Computed values

We ran r2SCAN on r2SCAN+rVV10 geometries on an O atom (in C3H10NOSi; bonded to H and Si; accepting an H bond from O, donating an H bond to O) of the adsorbed product of the step O-SiMe2(NMe2)* + H2O → O-SiMe(NMe2)(OH)* + CH4 (earlier: SiMe2(NMe2)2 binds at O-H and loses NMe2 as HNMe2) on (101)-oriented α-cristobalite SiO<sub>2</sub> with a single-silanol surface concentration of 4.9 × 10¹⁴ cm⁻² (coverage 0.61 per nm²) (remark: the product may have lower forms) and found that its ground-state partial charge on O from Bader analysis is -1.46 e, its Bader charge on O in the core-hole state, including the charge of the hole is -0.86 e and its core-hole-induced increase in the adsorbate's Bader electron count (overestimates CT) is 0.13. When an O atom (in C2H6AlO3; bonded to 2 O) of the adsorbed product of the step O-AlMe2* + O3 → O-AlMe(CH2-OOOH)* (earlier: AlMe3 monomer binds at O-H and loses Me as CH4) on hydroxylated α-Al2O3(0001), with 15.3 bridging OH per nm² (coverage 0.73 per nm²) is calculated with r2SCAN on r2SCAN+rVV10 geometries (remark: the product may have lower forms; less sure, as electrons probably drifted into a level that the hole pulls down), the Bader charge on O in the core-hole state, including the charge of the hole is 0.01 e and the core-hole-induced increase in the adsorbate's Bader electron count (overestimates CT) is 0.18. When a surface O atom (bonded to Ga, and to C of the adsorbate; 0.4 Å above the adsorbate-free surface's top heavy atom) beside intact adsorbed CoCp(CO)2 on pristine surface of amorphous InGaZnO<sub>4</sub> (coverage 0.86 per nm²) is calculated with r2SCAN on r2SCAN+rVV10 geometries (remark: one small patch, and a learned potential made the glass; a bond of the surface opens), the ground-state partial charge on O from Bader analysis is -1.22 e and the Bader charge on O in the core-hole state, including the charge of the hole is -0.72 e. We ran DFT (r2SCAN) on interstitial Ir in monoclinic HfO2 [P21/c] (charge +3, atom: O with 1 Ir at 2.05 Å and 3 Hf at 2.13 to 2.22 Å, 2.0 Å from the defect) and found that its ground-state q<sub>Bader</sub>(O) is -1.19 e and its O Bader charge variation ΔQ with respect to the perfect lattice is 0.10 e.